In the lab, Ru (hcp, P63/mmc) shows a work function of 4.71 eV (298 K). We ran DFT-PBEsol on the (111) face of fcc ruthenium (15.2 Å thick film) and found that its WF is 5.07 eV.
We ran DFT (LDA) on the (110) surface of L10 NiCu (space group P4/mmm) (13.8 Å film) and found that its WF is 5.27 eV.
We ran WC on an In atom occupying a Ti lattice site in cubic strontium titanate (sublattice concentration 1/8) (remark: doubtful) and found that its total spin moment per cell is 0.232 Bohr magnetons and its highest spin moment of any atom is 0.020 Bohr magnetons.
When monoclinic Fe2Ni2AuCu (space group Pm) is calculated with PET-OMat-S (machine-learned potential), the modulus of rigidity (Hill average) is 50.57 GPa, the modulus of elasticity (Hill average) is 136.8 GPa and the Poisson's ratio (Hill) is 0.352.